Simulation summary

C₄Mo₃Si (space group P-43m) by TPSS -> computed band gap Eg 0.00 eV
Ga2AsBr (space group P-6m2) by DFT (LDA) (remark: doubtful: it includes the strain energy of another functional's geometry) -> enthalpy of formation -0.17 eV/atom
GeSi₂ (space group C2/m), +1.5% uniaxial strain along [100] by DFT (LDA) -> volume 20.4 Å3/atom
Ru₃Si₃VZr₂ (space group Amm2) by optB88-vdW -> DOS within ~0.2 eV of EF 0.641 states/eV per atom, spin polarization around the Fermi energy 9.79 %, largest single-site spin moment (m_max) 0.744 μ_B